Computed values

- C12H16Br2CuN8 (space group C2/c): r2SCAN+rVV10 Cu 3d orbital occupancy per atom 9.3, occupied Cu 3d band center relative to the valence band maximum -2.32 eV, C 2p orbital occupancy per atom 2.7, occupied C 2p band center relative to the valence band maximum -5.27 eV, N 2p orbital occupancy per atom 3.6, occupied N 2p band center relative to the valence band maximum -5.78 eV
- La3IrIn3Sn2 (space group P-62m): DFT-r2SCAN La 5d orbital occupancy per atom 2.2, mean energy of the filled lanthanum 5d states measured from the Fermi level -2.32 eV, La 4f orbital occupancy per atom 0.2, mean energy of the filled lanthanum 4f states measured from the Fermi level -1.85 eV, Ir 5d orbital occupancy per atom 8.0, mean energy of the filled iridium 5d states measured from the Fermi level -2.60 eV
- Y2IrPdAl4 intermetallic (space group Amm2): DFT-r2SCAN Al 3p orbital occupancy per atom 2.2, mean energy of the filled aluminum 3p states measured from the Fermi level -2.89 eV
- CrFe2Rh5 intermetallic (space group Pbam): DFT-r2SCAN Cr 3d orbital occupancy per atom 4.9, mean energy of the filled chromium 3d states measured from the Fermi level -2.26 eV, Fe 3d orbital occupancy per atom 6.4, mean energy of the filled iron 3d states measured from the Fermi level -3.46 eV, Rh 4d orbital occupancy per atom 8.3, mean energy of the filled rhodium 4d states measured from the Fermi level -2.74 eV
- LaCoAg intermetallic (space group C2/m): DFT-r2SCAN Ag 4d orbital occupancy per atom 9.7, mean energy of the filled silver 4d states measured from the Fermi level -5.11 eV
- moganite (silicon(IV) oxide) (space group C2/c): DFT-r2SCAN Si 3p orbital occupancy per atom 0.9, occupied Si 3p band center relative to the valence band maximum -4.51 eV, O 2p orbital occupancy per atom 5.2, occupied O 2p band center relative to the valence band maximum -2.64 eV
- Ba2RuAgN (space group P4/mmm): r2SCAN+rVV10 N 2p orbital occupancy per atom 4.2, mean energy of the filled nitrogen 2p states measured from the Fermi level -3.95 eV
- Ca2ScSbO6 (space group P2_1/m): DFT-r2SCAN Sc 3d orbital occupancy per atom 1.2, occupied Sc 3d band center relative to the valence band maximum -2.26 eV, Sb 5s orbital occupancy per atom 0.7, occupied Sb 5s band center relative to the valence band maximum -7.90 eV, Sb 5p orbital occupancy per atom 1.1, occupied Sb 5p band center relative to the valence band maximum -4.55 eV
- strontium gallium germanide Sr2Ga3Ge (space group Fmmm): DFT-r2SCAN Ga 4s orbital occupancy per atom 1.1, mean energy of the filled gallium 4s states measured from the Fermi level -6.91 eV, Ga 4p orbital occupancy per atom 2.6, mean energy of the filled gallium 4p states measured from the Fermi level -2.56 eV, Ge 4s orbital occupancy per atom 1.3, mean energy of the filled germanium 4s states measured from the Fermi level -8.90 eV
- lanthanum nickel palladium phosphide LaNiPdP2 (space group P4/nmm): DFT-r2SCAN La 5d orbital occupancy per atom 2.3, La 4f orbital occupancy per atom 0.2, mean energy of the filled lanthanum 4f states measured from the Fermi level -2.33 eV, Ni 3d orbital occupancy per atom 8.8, mean energy of the filled nickel 3d states measured from the Fermi level -2.67 eV, Pd 4d orbital occupancy per atom 9.2
- Li2CdSnBr6 (space group R3): r2SCAN+rVV10 Cd 4d orbital occupancy per atom 10, occupied Cd 4d band center relative to the valence band maximum -7.96 eV, Sn 5s orbital occupancy per atom 2.0, occupied Sn 5s band center relative to the valence band maximum -4.80 eV, Sn 5p orbital occupancy per atom 1.4, Br 4p orbital occupancy per atom 5.6
- C14H12Br4 (space group P-1): r2SCAN+rVV10 C 2p orbital occupancy per atom 3.1, H 1s orbital occupancy per atom 0.7, occupied H 1s band center relative to the valence band maximum -5.98 eV, Br 4p orbital occupancy per atom 5.2, occupied Br 4p band center relative to the valence band maximum -2.02 eV
- Pd4SnTe5 (space group C2/m): r2SCAN+rVV10 Pd 4d orbital occupancy per atom 9.2, mean energy of the filled palladium 4d states measured from the Fermi level -3.40 eV, Sn 5s orbital occupancy per atom 1.6, mean energy of the filled tin 5s states measured from the Fermi level -7.50 eV, Sn 5p orbital occupancy per atom 2.3, mean energy of the filled tin 5p states measured from the Fermi level -3.63 eV
- Sc2InSn2 intermetallic (space group P4/mbm): DFT-r2SCAN Sc 3d orbital occupancy per atom 1.9, mean energy of the filled scandium 3d states measured from the Fermi level -1.81 eV, In 5s orbital occupancy per atom 1.2, mean energy of the filled indium 5s states measured from the Fermi level -5.80 eV, In 5p orbital occupancy per atom 2.2, mean energy of the filled indium 5p states measured from the Fermi level -3.59 eV
- strontium iridium copper silicide Sr2Ir2CuSi3 (space group Amm2): DFT-r2SCAN Ir 5d orbital occupancy per atom 8.2, mean energy of the filled iridium 5d states measured from the Fermi level -3.51 eV, Cu 3d orbital occupancy per atom 9.8, mean energy of the filled copper 3d states measured from the Fermi level -3.29 eV, Si 3p orbital occupancy per atom 3.3, mean energy of the filled silicon 3p states measured from the Fermi level -3.26 eV
- potassium uranium tin selenide K2USnSe4 (space group P2/m): r2SCAN+rVV10 K 3p orbital occupancy per atom 6.0, occupied K 3p band center relative to the valence band maximum -14.17 eV, U 6d orbital occupancy per atom 2.3, U 5f orbital occupancy per atom 2.9, occupied U 5f band center relative to the valence band maximum -0.79 eV, Sn 5s orbital occupancy per atom 1.9
- CaFe2O4-type magnesium aluminium oxide: DFT-r2SCAN Al 3p orbital occupancy per atom 0.7, occupied Al 3p band center relative to the valence band maximum -3.82 eV, O 2p orbital occupancy per atom 5.2, occupied O 2p band center relative to the valence band maximum -2.55 eV
- PuBrF2 (space group Cmcm): r2SCAN+U F 2p orbital occupancy per atom 5.5, occupied F 2p band center relative to the valence band maximum -5.76 eV
- La2AgAl3 (space group Cm): DFT-r2SCAN La 5d orbital occupancy per atom 2.3, mean energy of the filled lanthanum 5d states measured from the Fermi level -2.14 eV, La 4f orbital occupancy per atom 0.1, mean energy of the filled lanthanum 4f states measured from the Fermi level -1.55 eV, Ag 4d orbital occupancy per atom 9.7, mean energy of the filled silver 4d states measured from the Fermi level -5.32 eV
- cerium chromium germanide CeCrGe3 (space group P6_3/mmc): DFT-r2SCAN Ge 4s orbital occupancy per atom 1.3, mean energy of the filled germanium 4s states measured from the Fermi level -9.09 eV, Ge 4p orbital occupancy per atom 2.7, mean energy of the filled germanium 4p states measured from the Fermi level -3.43 eV
- calcium aluminum germanide Ca2Al3Ge (space group Pmm2): DFT-r2SCAN Al 3p orbital occupancy per atom 2.7, mean energy of the filled aluminum 3p states measured from the Fermi level -2.45 eV, Ge 4s orbital occupancy per atom 1.3, mean energy of the filled germanium 4s states measured from the Fermi level -9.17 eV, Ge 4p orbital occupancy per atom 3.5, mean energy of the filled germanium 4p states measured from the Fermi level -2.81 eV
- Sc3NiSn2 (space group Pnma): DFT-r2SCAN Sn 5p orbital occupancy per atom 3.4, mean energy of the filled tin 5p states measured from the Fermi level -2.62 eV
- RbSrSbCl6 (space group P312): r2SCAN+rVV10 Rb 4p orbital occupancy per atom 6.0, occupied Rb 4p band center relative to the valence band maximum -9.26 eV, Sb 5s orbital occupancy per atom 2.0, occupied Sb 5s band center relative to the valence band maximum -6.86 eV, Sb 5p orbital occupancy per atom 1.9, Cl 3p orbital occupancy per atom 5.6
- HfTiRuIr intermetallic (space group F-43m): DFT-r2SCAN Ir 5d orbital occupancy per atom 7.9, mean energy of the filled iridium 5d states measured from the Fermi level -4.10 eV
- calcium magnesium nickel phosphide Ca2MgNi4P3 (space group P-4m2): DFT-r2SCAN Ni 3d orbital occupancy per atom 9.0, mean energy of the filled nickel 3d states measured from the Fermi level -2.11 eV, P 3p orbital occupancy per atom 4.3, mean energy of the filled phosphorus 3p states measured from the Fermi level -4.30 eV
- radium cobalt rhenium oxide Ra2CoReO6 (space group Fm-3m): r2SCAN+U Co 3d orbital occupancy per atom 7.2, occupied Co 3d band center relative to the valence band maximum -4.57 eV, Re 5d orbital occupancy per atom 4.1, occupied Re 5d band center relative to the valence band maximum -6.17 eV, O 2p orbital occupancy per atom 5.1, occupied O 2p band center relative to the valence band maximum -4.44 eV
- FeIrCuGa intermetallic (space group F-43m): DFT-r2SCAN Ga 4s orbital occupancy per atom 1.2, mean energy of the filled gallium 4s states measured from the Fermi level -7.88 eV, Ga 4p orbital occupancy per atom 2.7, mean energy of the filled gallium 4p states measured from the Fermi level -4.35 eV
- potassium nickel iodide K2NiI4 (space group P-1): r2SCAN+U+rVV10 K 3p orbital occupancy per atom 6.0, occupied K 3p band center relative to the valence band maximum -12.81 eV, Ni 3d orbital occupancy per atom 8.4, occupied Ni 3d band center relative to the valence band maximum -3.75 eV, I 5p orbital occupancy per atom 5.6, occupied I 5p band center relative to the valence band maximum -1.19 eV
- AuGeP (space group C2): DFT-r2SCAN Au 5d orbital occupancy per atom 9.5, occupied Au 5d band center relative to the valence band maximum -4.99 eV, Ge 4s orbital occupancy per atom 1.5, occupied Ge 4s band center relative to the valence band maximum -8.62 eV, Ge 4p orbital occupancy per atom 2.8, occupied Ge 4p band center relative to the valence band maximum -3.40 eV
- SrYb2(PO4)2·2H2O (space group C2/m): DFT-r2SCAN P 3p orbital occupancy per atom 1.0, mean energy of the filled phosphorus 3p states measured from the Fermi level -9.36 eV, O 2p orbital occupancy per atom 4.8, mean energy of the filled oxygen 2p states measured from the Fermi level -7.27 eV
- Ni9AlSn2 (space group P4/mmm): DFT-r2SCAN Ni 3d orbital occupancy per atom 8.9, mean energy of the filled nickel 3d states measured from the Fermi level -1.87 eV, Al 3p orbital occupancy per atom 2.4, mean energy of the filled aluminum 3p states measured from the Fermi level -4.27 eV, Sn 5s orbital occupancy per atom 1.5, mean energy of the filled tin 5s states measured from the Fermi level -8.49 eV
- molybdenum manganese germanide MoMnGe (space group I4/mmm): DFT-r2SCAN Ge 4p orbital occupancy per atom 3.0, mean energy of the filled germanium 4p states measured from the Fermi level -4.11 eV